bare Ir(111), surface Ir atom (bonded to 9 Ir, and to C and Al of the adsorbate; 0.2 Å above the adsorbate-free surface's top heavy atom) beside the adsorbed product of the step AlHMe2 → AlMe2* + H*, coverage 0.98 per nm²; r2SCAN on r2SCAN+rVV10 geometries (remark: the product may have lower forms); Bader charge of Ir (ground state) -0.12 e; Bader charge of Ir (with the core hole, counting its charge) -0.25 e
amorphous Ga-Zn oxide (Ga:Zn = 1:1), Ga atom (bonded to 4 O; 3.52 Å from the defect) at an O vacancy (charge +2; the missing O was bonded to 2 Ga and 1 Zn; nearest metals Zn at 2.5 Å, Ga at 2.9 Å, Ga at 2.9 Å, Zn at 2.9 Å and Ga at 3.1 Å); r2SCAN meta-GGA (remark: such values missed their lab check; a learned potential made the glass; includes a lasting rearrangement of the glass); quadrupole coupling C_Q of ⁷¹Ga 23.8 MHz; field-gradient asymmetry η 0.39